Simulation summary

According to r2SCAN+U, LiFe(SeO4)2 (C2/m) has a C11 of 98.4 GPa, a C12 of 44.6 GPa, a C13 of 15.6 GPa, a C22 of 190 GPa, a C23 of 20.9 GPa and a C33 of 47.2 GPa.
At the r2SCAN+U level, B2BaFeO6 (P-1) shows a C24 of 8.6 GPa, a C25 of -11.8 GPa, a C26 of 9.0 GPa, a C34 of 0.8 GPa, a C35 of -5.5 GPa and a C36 of -0.9 GPa.
According to DFT (r2SCAN), In4MgSc5 (Pmmm) has a C11 of 98.7 GPa, a C12 of 52.0 GPa, a C13 of 47.6 GPa, a C22 of 100 GPa, a C23 of 54.8 GPa and a C33 of 99.8 GPa.
According to r2SCAN+rVV10, LiN3O4·2H2O (C2/c) has a C46 of -1.9 GPa.
According to DFT (r2SCAN), Ni2YZn3 (P6/mmm) has a C11 of 182 GPa, a C12 of 70.0 GPa, a C13 of 93.3 GPa, a C33 of 204 GPa and a C44 of 57.1 GPa.
According to DFT (r2SCAN), Ag5HfMg4 (P4/mmm) has a C11 of 101 GPa, a C12 of 63.7 GPa, a C13 of 71.7 GPa, a C33 of 90.1 GPa, a C44 of 58.1 GPa and a C66 of 49.1 GPa.
At the r2SCAN+rVV10 level, Br2F10Ge (P21/c) shows a C11 of 39.0 GPa, a C12 of 17.1 GPa, a C13 of 14.3 GPa, a C22 of 23.3 GPa, a C23 of 17.3 GPa and a C33 of 30.8 GPa.
According to DFT (r2SCAN), Nb3AlB4 (Pmmm) has a C11 of 505 GPa, a C12 of 145 GPa, a C13 of 128 GPa, a C22 of 401 GPa, a C23 of 172 GPa and a C33 of 337 GPa.
According to r2SCAN+rVV10, C14H14N4O4 (P-1) has a C11 of 46.4 GPa, a C12 of 25.9 GPa, a C13 of 22.1 GPa, a C22 of 30.7 GPa, a C23 of 15.7 GPa and a C33 of 21.7 GPa.
According to DFT (r2SCAN), MgZrZn3 (Cmcm) has a C44 of 58.0 GPa, a C55 of 56.2 GPa and a C66 of 35.3 GPa.
At the DFT (r2SCAN) level, LaPdO3 (Pnma) shows a C44 of 42.1 GPa, a C55 of 17.5 GPa and a C66 of 58.3 GPa.
At the r2SCAN+rVV10 level, Ag2GaInSe4 (I-4) shows a C16 of 0.6 GPa.
At the DFT (r2SCAN) level, CoInMnNi (F-43m) shows a C11 of 202 GPa, a C12 of 116 GPa and a C44 of 108 GPa.
At the DFT (r2SCAN) level, Zr2NiIr3Si4 (P-4m2) shows a C11 of 259 GPa, a C12 of 156 GPa, a C13 of 197 GPa, a C33 of 285 GPa, a C44 of 74.0 GPa and a C66 of 96.1 GPa.
According to r2SCAN+rVV10, Ba2SeS6 (P-1) has a C45 of 1.3 GPa, a C46 of -1.7 GPa and a C56 of 1.0 GPa.
According to r2SCAN+rVV10, AuLa5Te4 (I4/m) has a C16 of 17.0 GPa.
At the DFT (r2SCAN) level, Ag5Cl2PS4 (Amm2) shows a C11 of 73.8 GPa, a C12 of 40.5 GPa, a C13 of 40.9 GPa, a C22 of 84.5 GPa, a C23 of 43.9 GPa and a C33 of 51.8 GPa.
At the DFT (r2SCAN) level, Cu2FePt3 (Cmmm) shows a C11 of 296 GPa, a C12 of 171 GPa, a C13 of 190 GPa, a C22 of 297 GPa, a C23 of 186 GPa and a C33 of 252 GPa.
According to r2SCAN+rVV10, AlGaSrTe4 (P4/nbm) has a C11 of 42.3 GPa, a C12 of 20.8 GPa, a C13 of 15.8 GPa, a C33 of 74.4 GPa, a C44 of 18.7 GPa and a C66 of 19.0 GPa.
According to DFT (r2SCAN), La3Zn2In (P4/mmm) has a C11 of 67.6 GPa, a C12 of 39.5 GPa, a C13 of 40.7 GPa, a C33 of 66.2 GPa, a C44 of 34.3 GPa and a C66 of 35.4 GPa.
At the DFT (r2SCAN) level, Al2Cu5Zn2 (C2/m) shows a C46 of -2.2 GPa.
According to r2SCAN+rVV10, MgPTe3 (C2/m) has a C46 of -1.1 GPa.
At the DFT (r2SCAN) level, CLa2MgY (P4/mmm) shows a C11 of 95.8 GPa, a C12 of 21.5 GPa, a C13 of 36.7 GPa, a C33 of 113 GPa, a C44 of 37.0 GPa and a C66 of 30.2 GPa.
According to DFT (r2SCAN), CrN3Sr2 (Cmcm) has a C44 of 61.6 GPa, a C55 of 48.0 GPa and a C66 of 26.1 GPa.
At the DFT (r2SCAN) level, Pd13S2 (P-1) shows a C11 of 196 GPa, a C12 of 140 GPa, a C13 of 134 GPa, a C22 of 191 GPa, a C23 of 122 GPa and a C33 of 168 GPa.
At the DFT (r2SCAN) level, CuS7SnTb3 (P63) shows a C11 of 117 GPa, a C12 of 41.2 GPa, a C13 of 49.6 GPa, a C33 of 77.0 GPa and a C44 of 32.4 GPa.
According to DFT (r2SCAN), Al3CuLa2Pd4 (P-4m2) has a C11 of 132 GPa, a C12 of 76.5 GPa, a C13 of 96.8 GPa, a C33 of 129 GPa, a C44 of 28.0 GPa and a C66 of 10.2 GPa.
According to DFT (r2SCAN), La4Ir3 (C2/m) has a C44 of 20.4 GPa, a C55 of 14.0 GPa, a C66 of 23.3 GPa, a C15 of -7.1 GPa, a C25 of -2.1 GPa and a C35 of -1.1 GPa.
At the DFT (r2SCAN) level, Ag2Al3Ba2 (C2/m) shows a C44 of 26.5 GPa, a C55 of 9.1 GPa, a C66 of 4.2 GPa, a C15 of -8.7 GPa, a C25 of 2.4 GPa and a C35 of -1.9 GPa.
At the DFT (r2SCAN) level, MgSc2Zn2 (P4/mbm) shows a C11 of 121 GPa, a C12 of 39.4 GPa, a C13 of 56.2 GPa, a C33 of 94.4 GPa, a C44 of 66.3 GPa and a C66 of 52.1 GPa.
At the DFT (r2SCAN) level, Ge4Ni2Zr3 (C2/m) shows a C46 of 5.0 GPa.
At the DFT (r2SCAN) level, matlockite (ClFPb) (P4/nmm) shows a C11 of 87.3 GPa, a C12 of 44.4 GPa, a C13 of 42.8 GPa, a C33 of 63.2 GPa, a C44 of 21.2 GPa and a C66 of 30.0 GPa.